amorphous In-Ga oxide (In:Ga = 1:5), O atom (of a hydroxyl; neighbours Ga at 1.86 Å (which has 4 O), Ga at 1.96 Å (5 O); H at 0.982 Å; 0.98 Å from the defect) at interstitial H (charge +1; as a hydroxyl; nearest metals Ga at 2.3 Å, Ga at 2.4 Å, Ga at 2.5 Å, Ga at 2.8 Å and Ga at 3.4 Å), 1 eV broadening, energy scale calibrated to ZnO's measured peak
functional: LAK with a full core hole on r²SCAN geometries
remark: such values missed their lab check; a learned potential made the glass; includes a lasting rearrangement of the glass
O K-edge absorption onset at a cross section of 0.25 Mb: 534.23 eV
centroid energy of the O K-edge absorption spectrum between 528 and 548 eV: 539.85 eV
O K-edge absorption peak energy (single peak): 537.6 eV

amorphous In-Ga oxide (In:Ga = 1:1), O atom (bonded to 3 In and 1 Ga; 3.24 Å from the defect) at an O vacancy holding one H (charge -1; as H on metal; the missing O was bonded to 2 In and 2 Ga; nearest metals Ga at 1.9 Å, In at 2.1 Å, In at 2.2 Å, Ga at 2.3 Å and Ga at 3.6 Å)
functional: r2SCAN
remark: such values missed their lab check; a learned potential made the glass; metals trap two of the electrons, and in HSE06 such forms are almost never as stable as charge +1
oxygen-17 quadrupolar coupling C_Q: -3.92 MHz
EFG tensor asymmetry: 0.84

SiC (carborundum) [#216], Mg on Si's site at the Si core of the 90° Shockley partial, Burgers vector 1/6⟨112⟩, line along ⟨110⟩, glide plane (111), core structure: glide set, with the double-period reconstruction, one defect per 12.3 Å of line
functional: r2SCAN
d_NN(Mg), bulk, q = -1: 2.06 Å
Löwdin atomic charge on Mg in the bulk (q = -1): 1.55 e
local magnetic moment of Mg in the bulk host, charge state -1 (Hirshfeld partitioning): 0.06 μ_B

amorphous In-Zn oxide (In:Zn = 1:1), O atom (bonded to 3 In and 1 Zn; 2.84 Å from the defect) at interstitial H (charge -1; as H on metal; nearest metals Zn at 1.6 Å, Zn at 1.6 Å, In at 2.9 Å, In at 2.9 Å and In at 3.2 Å)
functional: LAK on r²SCAN geometries
remark: such values missed their lab check; a learned potential made the glass; usually not the lowest form at this charge; includes a lasting rearrangement of the glass
oxygen-17 quadrupolar coupling C_Q: -3.15 MHz

ZrSi2 (zirconium disilicide) [#63], free-standing 0.73 nm thick (001) film, at 300 K, for charge transport in the [100] direction in a slab of 4 atomic planes
functional: PBEsol + non-self-consistent spin-orbit coupling on rescaled r²SCAN geometries
remark: not checked against measurements
Sharvin conductance per width G_Sh/W at a Fermi-level offset of -0.2 eV: 4.86 G₀/nm
Sharvin conductance per width G_Sh/W at a Fermi-level offset of -0.1 eV: 4.46 G₀/nm
Sharvin conductance per width G_Sh/W at a Fermi-level offset of +0.1 eV: 3.77 G₀/nm
Sharvin conductance per width G_Sh/W at a Fermi-level offset of +0.2 eV: 3.80 G₀/nm

Al2SiO5/GaN(0001) interface with a nearby oxygen vacancy, 0.8 Å into the amorphous Al2SiO5 from interface 1, the Ga face, (0001), of GaN against Al2SiO5, total charge 0, reaction: the O vacancy + H2 → 2 H on its cations
functional: r2SCAN
remark: one path at one site in one model; not checked against measurements
relative energy of the transition state (zero: separated neutral site and H2 gas molecule): 1.31 eV
final-state energy relative to the isolated neutral site and gas-phase H2: 0.12 eV

amorphous In-Zn-O with In:Zn = 1:3, O atom (bonded to 4 Zn; 3.50 Å from the defect) at interstitial H (charge +1; as a hydroxyl; nearest metals Zn at 2.4 Å, Zn at 2.5 Å, Zn at 2.7 Å, In at 2.8 Å and Zn at 3.0 Å)
functional: r2SCAN
remark: not checked against measurements; a learned potential made the glass; without the cell's charged background, about 0.2 eV higher per unit of positive charge; with the core hole its sign may differ
initial-state O 1s core-level shift (CLS) from the mean O binding energy in the defect-free film: -0.17 eV
initial-state chemical shift of the O 1s XPS binding energy from the same atom's defect-free value: 0.04 eV

(10-14) surface of MgCl2, reaction Mg* + 2 Cl* + 2 CH3COOH(g) → Mg vacancy + Mg(CH3COO)2(g) + 2 HCl(g) at a top Mg atom (originally bonded to 5 Cl), 1.56 nm² supercell
functional: r²SCAN+rVV10
remark: this method missed its lab check on which materials etch
ΔE_overall per atom removed: 2.87 eV

bare (0001) surface of α-Al2O3, reaction AlCl3(NMe3)* + 3 H* (on O) → Al vacancy holding 3 H + AlCl3(NMe3)(g) at a top Al atom (originally bonded to 3 O), 1.37 nm² supercell
functional: HSE06-D3(BJ)//r²SCAN+rVV10
remark: not checked against measurements; a state may be metastable
E_des of the etch product: 2.62 eV

the Σ35 (513)[11-2] symmetric tilt grain boundary in fcc Cu, pulled along its normal at 0 K with the lateral lattice held, 40-site bicrystal 4.4 Å across at its narrowest with boundaries 12 Å apart, 450 eV cutoff, strain counted from the clean bicrystal's length, tension positive
functional: RPBE
normal stress at 0% elongation: -0.4 GPa
normal stress at 3% elongation: 3.7 GPa
normal stress at 6% elongation: 7.0 GPa
normal stress at 9% elongation: 9.6 GPa
normal stress at 12% elongation: 11.3 GPa
normal stress at 15% elongation: 12.4 GPa

distorted, bare (100) slab of cubic TaN, Cl atom (in ClSi; bonded to Si, and to Ta of the surface) of reacted SiCl2 (split into ClSi (on N and Ta) and Cl (on Ta)), surface coverage 0.65 nm⁻²
functional: r²SCAN on r²SCAN+rVV10 geometries
remark: the thin slab distorts; the surface is metastable, as it has a lower form; includes a rearrangement of the slab; other products may be lower
Bader charge on Cl in the ground state: -0.74 e
atoms-in-molecules (AIM) charge on Cl with the core vacancy present and its charge counted: -0.09 e
Bader electrons gained by the adsorbate upon core-hole creation (overestimates the charge transfer): 0.52

Si(110) with adsorbed H covering the rest of the surface, band of the antisymmetric Ge-H stretch of GeH3 bonded to Ge (2 modes per cell) at the reacting site after the step Ge2H6(g) → Ge2H5* + H* (at two bonded surface atoms (bare Si and bare Si)), 1.3 nm² surface cell
functional: PBEsol
remark: not checked against measurements; the product may have lower forms; rough, from few k-points
IR intensity per cell summed over both in-plane directions: 220 km/mol

ZrO2:La,Cl (antipolar Pbca, La = 6.25% of cations, Cl = 3.12% of anions), stress-free, Zr30La2O62Cl2 SQS supercell, one configuration
functional: HSE06 on r²SCAN+rVV10 geometries
remark: not checked against measurements
theoretical E_g (counting any defect levels): 5.1 eV

Si–N bond cleavage in water of the SiON model cluster Si(OSiH3)3–NHSiH3 by HF with added H3PO4, 3 more waters included explicitly, 1 mol dm⁻³ etchant with its components already associated, proceeds associatively
functional: r²SCAN-D4/SMD//B3LYP-D4
remark: this method missed its lab check; the change with temperature is unreliable; ωB97M-V's Si-N barriers are far below those from measured etch rates
log10 of the per-bond transition state theory rate in s⁻¹ at 80 °C with 1 M preformed etchant complex: 3.5
log10 of the per-bond transition state theory rate in s⁻¹ at 160 °C with 1 M preformed etchant complex: 3.1

regular Si–O bond near the interface of a HfO2/SiO2/Si0.75Ge0.25(001) stack (Si0.75Ge0.25 strained to Si), 0.5 Å into the amorphous SiO2 from interface 1, the upper (001) face of Si0.75Ge0.25 against SiO2, total charge 0, reaction: Si-O + HCl → Si-Cl + H-O
functional: RPBE + transition-state theory with a kT/h prefactor
remark: one path at one site in one model; not checked against measurements
log10 k_f (k_f in s⁻¹, ZPE-corrected) at 125 °C: 3.6
log10 k_f (k_f in s⁻¹, ZPE-corrected) at 400 °C: 7.6
zero-point-corrected log10 of the reverse reaction rate in s⁻¹ at 125 °C: 8.3
zero-point-corrected log10 of the reverse reaction rate in s⁻¹ at 400 °C: 10.4

hydroxylated monoclinic HfO2(-111) with terminal and bridging OH densities of 2.3 and 2.3 nm⁻² respectively, band of the Hf-O stretch of OH bonded to two Hf (one mode per cell) at the reacting site before the step O-H* + O-MoO2Cl* → (O)2MoO2* + HCl (earlier: MoO2Cl2 binds at O-H and loses Cl as HCl), 1.3 nm² surface cell
functional: PBEsol
remark: such values missed their lab check in r2SCAN+rVV10; other bonds also changed, which the equation doesn't show; less sure, as it couples to atoms that were held
harmonic normal-mode frequency: 505 cm⁻¹

amorphous In-Ga-Zn oxide (In:Ga:Zn = 3:2:1), O atom (neighbours Ga at 1.88 Å (which has 4 O), Zn at 1.97 Å (4 O), In at 2.05 Å (5 O); 2.72 Å from the defect) at an O vacancy (charge 0; the missing O was bonded to 1 In and 2 Ga; nearest metals Ga at 1.5 Å, In at 1.9 Å, Ga at 2.2 Å, Ga at 3.4 Å and Ga at 3.5 Å), 1 eV broadening, energy scale calibrated to ZnO's measured peak
functional: LAK with a full core hole on r²SCAN geometries
remark: not checked against measurements; a learned potential made the glass
oxygen K-shell absorption cross-section σ at the spectrum's only peak: 1.10 Mb

a single Co adatom on Ta(100)
functional: transition-state theory on r²SCAN+rVV10
remark: this method missed its lab check on barriers
single-path hopping rate in the most favorable direction at 25 °C: 1.2e-08 s⁻¹
single-path hopping rate in the most favorable direction at 100 °C: 0.00015 s⁻¹
single-path hopping rate in the most favorable direction at 250 °C: 6.9 s⁻¹
single-path hopping rate in the most favorable direction at 400 °C: 2700 s⁻¹

half-reaction [Ru(C2H6O7P2)(H2O)4]⁺(aq) + e⁻ → [Ru(C2H6O7P2)(H2O)4](aq), ligand, in any protonation state: 1-hydroxyethane-1,1-diphosphonate
functional: r²SCAN-D4/SMD//B3LYP-D4 with no outer waters and a literature proton hydration energy
remark: the same calculation in ωB97M-V/SMD missed its lab check; the method's mean absolute error on like measurements is 0.26 V
standard reduction potential vs. SHE: -0.17 V

α-cristobalite SiO2(101) with 4.9 single silanols per nm², band of the O-H stretch of hydrogen-bonded OH bonded to Si (the lower in wavenumber of 2 such; one mode per cell) at the reacting site after the step O-Ru(EtCp)* + N2H4 → O-Ru(NHNH2)* + EtCpH (earlier: Ru(EtCp)(dmpd) binds at O-H and loses dmpd as Hdmpd; dmpd = 2,4-dimethylpentadienyl), 1.6 nm² cell
functional: PBEsol
remark: such values missed their lab check in r2SCAN+rVV10; the product may have lower forms
harmonic normal-mode frequency: 2073 cm⁻¹

Zn-doped polar orthorhombic Hf0.5Zr0.5O2 (Pca2₁) with Zn on 3.12% of cation sites and charge-compensating vacancies on 1.56% of O sites, (111) thin film, in-plane biaxial strain -2%, one Zr16Hf15ZnO63 quasirandom supercell, homogeneous ferroelectric switching along the polar/spacer layer-exchange path
functional: r²SCAN+rVV10
mean anion displacement between the two polarization states, relative to the cations: 0.571 Å
effective charge of an anion over its travel: -1.96 e

gold interstitial in amorphous Ta4N5, relaxation started from the biggest holes in the network, averaged over sites
functional: r2SCAN
remark: this method missed its lab check; a learned potential made the glass; single hops understate the barrier to diffusion
minimum single-hop barrier: 2.38 eV

non-crystalline In–Ga–Zn oxide with [In]:[Ga]:[Zn] = 3:1:1, O atom (bonded to 2 In and 1 Ga at 1.87 to 2.16 Å) (the lower in coupling of 2 such), pristine structure from quench run 6
functional: r²SCAN with semicore states
remark: such values missed their lab check; a learned potential made the glass
oxygen-17 quadrupolar coupling C_Q: 2.63 MHz

HfZrO4 [Pc], Mg on Hf's site next to W on Hf's site, an ordered alloy, in its lowest form at each charge
functional: r2SCAN
remark: the supercell may bias an open shell's anisotropy; not checked against measurements
minimum principal component of the elastic dipole tensor, charge state -1, Fermi level at the valence band maximum (positive for expansion): -6.1 eV
intermediate principal value of the force dipole tensor (elastic dipole, positive for dilation of the crystal) in the -1 charge state, E_F at the valence band top: -3.6 eV
elastic dipole tensor, max. principal value (q = -1, E_F at VBM, > 0 for expansion): -0.5 eV

cluster of 6 Ni atoms on a single layer of 1T-PtSe2, not reacted with the substrate
functional: rev-vdW-DF2
remark: the same calculation in r2SCAN+rVV10 missed its lab check; a larger cell may hold a lower, longer shape; rests on an intact structure that is metastable against reacting with the surface; the flat form isn't level
energy difference between heaped or upright and flat-lying structures (former minus latter): -0.40 eV

initially bare NiSi(010), in the setting Pnma, whose b is the shortest axis, after adsorbing 3.5 N per nm², 1.13 nm² cell
functional: r²SCAN+rVV10
remark: a rebuilt layer, which a real surface needn't reach; the starting surface has a lower form
mean Bader charge before modification of surface Ni bonded to 1 N of the added atoms: -0.48 e
mean Bader charge of surface Ni bonded to 1 added N, after modification: -0.31 e
⟨d(Ni–Si)⟩ of the intact back bonds before modification for surface Ni bonded to 1 of the added N atoms: 2.292 Å
mean Ni–Si back-bond length after modification, intact back bonds of surface Ni bonded to 1 added N: 2.320 Å

Si0.5Ge0.5(100) surface with OH bound to the Si atom and H to the Ge atom of each dimer, on alternating sides of the row, surface Si atom (bonded to O, Si and Ge, and to Cl of the adsorbate; 1.5 Å below the adsorbate-free surface's top heavy atom) beside reacted Cl2 (split into Cl (on Ge) and Cl (on Si)), surface coverage 0.82 nm⁻²
functional: r²SCAN+rVV10
remark: one random arrangement of the alloy; other products may be lower
internuclear distance of the silicon-oxygen bond: 1.65 Å
d(Si–Si): 2.35 Å
internuclear distance of the silicon-germanium bond: 2.38 Å
Si–Cl bond length to the adsorbate: 2.08 Å

β-Si3N4(10-10) with 4.5 NH2 and 4.5 NH per nm², band of the wag of NH2 bonded to Si (the higher in wavenumber of 2 such; one mode per cell) at the reacting site after the step N-H* + HfCl4 → N-HfCl3* + HCl, 1.3 nm² cell
functional: rev-vdW-DF2
remark: not checked against measurements; the product may have lower forms
absolute IR intensity A per cell (E-field perpendicular to the surface): 39 km/mol

a single W adatom on Ru(0001) with a quarter monolayer of O
functional: r²SCAN+rVV10
remark: the slab's magnetism may be an artefact; the added element's arrangement is assumed
minimum adatom–O distance at the TS of the lowest-barrier hop: 1.83 Å
Δz from the clean surface's topmost atom, at the saddle point of the hop with the lowest activation energy: 0.75 Å
Bader charge at the transition state of the lowest-barrier hop: 1.57 e
magnitude of the adatom's Hirshfeld magnetic moment (spin only) at the easiest hop's transition state: 0.00 μ_B

the intermediate in the aqueous cleavage of the Ge-Ge bond of Ge(OH)-Ge at a corner of a ten-atom cage cut from germanium and capped with H, as on a (111) face (a cluster model of germanium) by OH⁻, 3 further explicit waters, etchant at 1 mol/L, direct path with no adduct; at this point: with the bond broken and a new group on the center
functional: ωB97M-V/SMD//B3LYP-D4
Ge–Ge(leaving group) Wiberg bond index: 0.06
IAO-derived charge of the germanium center: 0.90 e
IAO charge on the leaving Ge: -0.38 e

hydrogen interstitial (H_i) in a-In-Ga-Sn-O with In:Ga:Sn = 4:1:1, 155-atom supercell, sample 5
functional: r²SCAN + transition-state theory
remark: a learned potential made the glass; not checked against measurements
H/D diffusivity ratio, D_H/D_D, at 100 °C: 3.4
H/D diffusivity ratio, D_H/D_D, at 200 °C: 2.3
H/D diffusivity ratio, D_H/D_D, at 300 °C: 1.9
H/D diffusivity ratio, D_H/D_D, at 400 °C: 1.7

reactant complex of the gas-phase abstraction Rh(EtCp)(chd) + OH → Rh(cyclo[C(CHCH3)CHCHCHCH])(chd) + H2O, doublet; chd: 1,3-cyclohexadiene
functional: ωB97X-D3(BJ)
relative entropy at 298 K and 1 bar (vs. separated reactants): -139.8 J/(mol K)
internuclear distance R(Rh–O) of the additional bond between the two reactant fragments: 1.95 Å
Mayer bond order of the additional Rh–O bond between the two reactants: 0.84
net Hirshfeld charge on the first reactant moiety: 0.30 e
integrated spin density on the atoms of reactant 1: 0.86